According to r2SCAN+rVV10, K2Cu4Te3 [P-62m] has a mass per unit volume of 4.60 g cm⁻³ and a cohesive energy of the solid of 3.24 eV atom⁻¹.